DFT results

PBEsol+SOC predicts that InCo$_{2}$MnN (P4/mmm) has a calculated energy gap of 0.0 eV.
hybrid DFT (HSE06) predicts that La$_{6}$GeTe$_{3}$S$_{2}$ (C2/m) (uniaxial strain ∥ [010]: -1.2%) has a calculated energy gap of 0.0 eV.
hybrid DFT (HSE06) gives NiPd$_{2}$Si$_{4}$ (C2/m) (uniaxial strain ∥ [100]: -0.8%) a calculated energy gap of 0.0 eV.
GW (G₀W₀@r²SCAN) gives RbPbRhF6 (F-43m) a calculated energy gap of 4.1 eV.
PBEsol+SOC gives CdNi$_{2}$Co (P4/mmm) a calculated energy gap of 0.0 eV.
hybrid DFT (HSE06) gives Sr4GeSeBr2 (P2/m) a calculated energy gap of 0.5 eV.
WC predicts that ZnPb$_{2}$Ge$_{2}$O$_{7}$ (P$\bar{4}$2$_{1}$m) (under 9 GPa) has a calculated energy gap of 2.1 eV.
r²SCANh predicts that C$_{3}$Si (Pmma) (+4.5% isotropic strain within the (001) plane) has a calculated energy gap of 1.6 eV.
hybrid DFT (HSE06) gives InV$_{2}$O$_{6}$ (C2/m) (+1.5% isotropic strain within the (001) plane) a calculated energy gap of 0.0 eV.
hybrid DFT (HSE06) gives YFeIrSi2 (I-4m2) (+2% biaxial strain in the (001) plane) a calculated energy gap of 0.0 eV.
hybrid DFT (HSE06) gives Mg4ZnSeTe4 (Cm) (+0.75% biaxial strain in the (001) plane) a calculated energy gap of 2.9 eV.
hybrid DFT (HSE06) predicts that pseudobrookite-type TiSc$_{2}$O$_{5}$ has a calculated energy gap of 4.9 eV.
rVV10 gives AgSb$_{2}$Cl$_{12}$ (P$\bar{1}$) a calculated energy gap of 0.0 eV.
vdW-DF-cx predicts that C$_{16}$H$_{24}$Cl$_{2}$N$_{2}$O$_{4}$ (P$\bar{1}$) (-1% isotropic strain within the (001) plane) has a calculated energy gap of 1.6 eV.
hybrid DFT (HSE06) predicts that NiSc$_{5}$ (C2/m) has a calculated energy gap of 0.0 eV.
DFT (PBEsol) gives Ta3B4 (Immm) (+3% shear strain between [100] and [001]) a calculated energy gap of 0.0 eV.